According to harmonic transition-state theory on optB88-vdW//rev-vdW-DF2, the decomposition of surface-bound CH3NH to surface-bound CH3N and hydrogen adatom on Ru(0001) (remark: the same calculation in rev-vdW-DF2 missed its lab check on barriers) has a log10 k_fwd (s⁻¹) at 200 °C of 7.4, a log10 k_fwd (s⁻¹) at 300 °C of 8.4, a log10 k_fwd (s⁻¹) at 400 °C of 9.1 and a log10 of the reverse reaction rate per site in s⁻¹ at unit coverages and 300 °C of 0.2.
At the optB88-vdW//rev-vdW-DF2 level, Al(CH3)ClF adsorbed on Al-terminated Al3Ta(110) (remark: the same calculation in rev-vdW-DF2 missed its lab check on binding energies) shows a harmonic-oscillator adsorption free energy at 10 Pa, 200 °C of -0.71 eV, a harmonic-oscillator adsorption free energy at 10 Pa, 300 °C of -0.44 eV and a harmonic-oscillator adsorption free energy at 10 Pa, 400 °C of -0.18 eV.
According to r2SCAN on PBEsol geometries, the amorphous phase of Ti54Si36N10 (liquid-quenched) (remark: a learned potential made the glass) has a DOS at the Fermi level of 0.60 states/(eV atom).
According to r²SCAN, interstitial C at the asymmetric 33.6° grain boundary (-2 -13 5)/(-3 -3 2) (Σ33) in bcc Mo (site ranked 56 of 76 from the most stable by a learned potential, 0.72 solute atoms per nm²) (remark: not checked against measurements) has a solute segregation energy with respect to the most stable solute site in bulk Mo (negative for attraction) of -0.39 eV.
At the r²SCAN level, B migration by the interstitial mechanism in Ni3Al (Pm-3m) (at the highest saddle for diffusion in three dimensions, B next to 4 Ni and 2 Al) (remark: run without spin, though r2SCAN would give the crystal moments) shows a closest B-Ni contact of 1.76 Å, a closest B-Al contact of 2.22 Å, a distance from B to the nearest ideal Ni lattice site of 1.26 Å and a site-to-site distance d for the B jump of 2.49 Å.
At the r²SCAN level, an O atom (bonded to 3 In; 3.69 Å from the defect) at an O vacancy (charge +2; the missing O was bonded to 4 In; nearest metals In at 2.4 Å, Ga at 2.4 Å, In at 2.6 Å, In at 2.7 Å and In at 2.7 Å) in amorphous In-Ga-Zn-O (In:Ga:Zn = 3:1:1) (remark: not checked against measurements; a learned potential made the glass; the structure isn't a minimum in HSE06; without the cell's charged background, about 0.2 eV higher per unit of positive charge; with the core hole its sign may differ) shows an O 1s binding energy shift without final-state effects, relative to the O average in the defect-free film of 0.22 eV and a defect-induced initial-state shift in the O 1s binding energy of the same atom of 0.26 eV.
According to rev-vdW-DF2, SiI3OC(CH3)(CHC(CH3)(O))* → SiI2OC(CH3)(CHC(CH3)(O))* + I* on Co/Si-terminated CoSi(100) (remark: this method missed its lab check; a lower, chelated state may have been missed) has a forward activation barrier from the adsorbed reactant of 0.25 eV.
At the HISS level, O vacancy near the amorphous HfO2/amorphous In3GaZn2O8 interface (at a depth of 2.9 Å in amorphous In3GaZn2O8 from interface 1, with 2 Ga and 2 In nearest neighbors) (remark: one site in one model; includes a wider rearrangement of the stack; not converged with the cell's size; a charge may be bound only by the small cell; a lower structure may be missing; the same calculation in HSE06 missed its lab check) shows an effective correlation energy U (negative for negative-U behavior), charge state +1 of -0.42 eV.
According to ωB97M(2)//PBE0-D3(BJ), the gas-phase reaction Rh(Me-amd)(CO)2 → Rh(CO)2 + Me-amd (Me-amd: N,N'-dimethylacetamidinate) (remark: not checked against measurements; far from the other functionals) has a molar reaction enthalpy at 298 K of 405.4 kJ/mol.
According to HSE06 on r2SCAN geometries, an O atom (bonded to 1 In and 3 Zn at 1.97 to 2.16 Å) in amorphous In-Zn oxide (In:Zn = 1:3) (defect-free, quenched sample 1) (remark: such values missed their lab check; a learned potential made the glass) has a C_Q (e²qQ/h) of ¹⁷O of 1.47 MHz.
According to r2SCAN on r2SCAN+rVV10 geometries, Gd in place of Hf at the 180° domain wall on (010) in polar orthorhombic (Pca21) Hf0.5Zr0.5O2 (with the tetragonal pattern reversed and the polar layers in register, which is locally Pbca, cations ordered in planes that alternate along c, charge -1, defect at (0, 0, 0) of the non-polar parent's cell, one defect per 53 Å² of wall) (remark: not checked against measurements; uncorrected for its images' field, which can attract the wall) has a trapping energy of the defect at the domain wall, positive if attractive of 0.054 eV and a magnitude of the energy change of the defect from one domain to the other of 0.000 eV.
According to CCSD(T)//ωB97X-D3(BJ), the ionizing collision of an electron with a free PtBr2 molecule producing PtBr + Br⁺ + 2e (remark: not checked against measurements) has a 0 K thermochemical threshold energy of 14.76 eV.